DFT results

Calculations on a Ga atom (bonded to 5 O at 1.85 to 2.03 Å) (the lower in coupling of 2 such) in melt-quenched amorphous InGaZnO₄ (quench rate 270 K/ps) (defect-free, melt-quenched sample 3) with HSE06 on r2SCAN geometries (remark: such values missed their lab check; a learned potential made the glass) yield a nuclear quadrupole coupling constant C_Q of ⁷¹Ga of -19.0 MHz.

With HSE06 on r2SCAN geometries, we obtain for a Ga atom (bonded to 4 O; 3.43 Å from the defect) at an O vacancy (charge 0; the missing O was bonded to 4 Ga; nearest metals Ga at 1.5 Å, Ga at 1.8 Å, Ga at 2.3 Å, Ga at 2.3 Å and Ga at 3.4 Å) in amorphous Ga₂O₃ (a-Ga₂O₃) (remark: such values missed their lab check; a learned potential made the glass) a nuclear quadrupole coupling constant C_Q of ⁷¹Ga of -23.9 MHz.

Calculations on a Ga atom (bonded to 4 O at 1.85 to 1.90 Å) in a-In–Ga–Zn–O with cation ratio In:Ga:Zn = 3:1:2 (defect-free, melt-quenched sample 6) with r²SCAN (remark: such values missed their lab check; a learned potential made the glass) yield a nuclear quadrupole coupling constant C_Q of ⁷¹Ga of 14.3 MHz and a η (EFG) of 0.65.

With r²SCAN, we obtain for a Ga atom (bonded to 5 O; 2.76 Å from the defect) at interstitial H (charge +1; as a hydroxyl; nearest metals Zn at 2.4 Å, Zn at 2.5 Å, Ga at 2.6 Å, Zn at 2.7 Å and In at 2.7 Å) in amorphous In-Ga-Zn oxide (In:Ga:Zn = 1:3:2) (remark: such values missed their lab check; a learned potential made the glass) a nuclear quadrupole coupling constant C_Q of ⁷¹Ga of 16.5 MHz and a η (EFG) of 0.23.